Q: What does PET-OMat-S (machine-learned potential) give for the Ni_Pt defect in Ba2 Pt1 Zn2 (space group C2/m) (1 out of 6)?
A: The substitution energy E_sub is 1.7 eV.

Q: What does r2SCAN give for the P_O defect (site 1 of 5) in Ba2 O6 Sn1 Ti1 (space group Pmm2) (1 out of 24)?
A: The substitution energy E_sub is 7.6 eV.

Task: estimate the r2SCAN result for the P_Se defect (site 5 of 5) in Cd4 Mg2 Se5 Te1 (space group P1) (1 out of 20).
Answer: substitution energy E_sub 2.6 eV

Task: estimate the HSE06 result for the Ge_Sn defect in Mg1 Pb1 S3 Sn1 (space group P3m1) (1 out of 4).
Answer: substitution energy E_sub 0.4 eV